Simulation summary

dissociative electron capture by gaseous NH2 to give NH + H⁻ by PBE0-D3(BJ)//ωB97X-D3(BJ) (remark: not checked against measurements) => 0 K thermochemical threshold energy 3.32 eV
amorphous HfSiO4 network, one Kr atom, lowest-energy interstitial site of one cell, centre 3.24 Å from the nearest pristine host atom, shortest contact with the host Kr···O 3.31 Å, static configuration by r2SCAN+rVV10 (remark: a learned potential made the glass) => net charge on the Kr atom by Bader partitioning 0.01 e, maximum atomic displacement of the glass 0.07 Å, host strain energy 0.02 eV
compacted amorphous SiO2, one H2 molecule, diffusion bottleneck of a single cell, in an Si6O6 ring, centered 1.85 Å from the closest atom of the guest-free glass, closest contact d(H–O) = 2.06 Å by PBE0-D3(BJ) on r2SCAN+rVV10 geometries (remark: not checked against measurements; the glass is a bond-switching model) => percolation barrier for permeation through the glass, measured from the free gas 0.98 eV, energy barrier for diffusion along the easiest path through the glass (highest point minus lowest-energy site) 1.04 eV
a-In-Zn-O (cation ratio In:Zn = 2:1), In atom (neighbours O at 2.05, 2.08, 2.16, 2.19 and 2.21 Å; nearest metal In at 3.04 Å; 2.76 Å from the defect) at an O vacancy (charge +2; the missing O was bonded to 3 In; nearest metals In at 2.2 Å, In at 2.2 Å, In at 2.8 Å, In at 3.3 Å and In at 3.6 Å) by LAK on r2SCAN geometries (remark: such values missed their lab check, which had only other elements; a learned potential made the glass; includes a lasting rearrangement of the glass) => quadrupole coupling constant C_Q of ¹¹⁵In 166 MHz, quadrupole asymmetry parameter η 0.34